First-principles data

In4Al2AsSb5 (P3m1), +1% biaxial strain in the (0001) plane by GGA-PBEsol => computed energy gap 0.00 eV
ZnNaSb (P6₃/mmc) by PET-MAD-S 1.6 (machine-learned potential) => bulk modulus 33 GPa